Simulation summary

HSE06 hybrid DFT run on EuBiO2F (space group P2_1/m, monoclinic) finished: calculated energy gap = 0.0 eV
r2SCAN meta-GGA run on KAsF6 (potassium hexafluoroarsenate) (space group R-3m, rhombohedral) finished: ab-plane hole mass = 3.3 mₑ, m_h* (∥ c) = 9.0 mₑ
r²SCAN+rVV10 run on Y4N2Te3 (space group Pnna, orthorhombic) finished: a-axis electron effective mass = 0.85 mₑ, m_e* along c = 1.6 mₑ, m_e* along b = 2.1 mₑ
r²SCAN+rVV10 run on NaAgSnBr4 (space group Imma, orthorhombic) finished: energy above the hull (EAH) = 45 meV atom⁻¹, cohesive energy E_c = 2.91 eV atom⁻¹, ρ_calc = 4.38 g/cc, SOC-corrected formation energy = -0.942 eV atom⁻¹